Simulation summary

ordered ZnS0.5Se0.25Te0.25 (Pm, no. 6), (001) in-plane biaxial strain of -0.8% by DFT-LDA => electron effective mass 0.13 m_e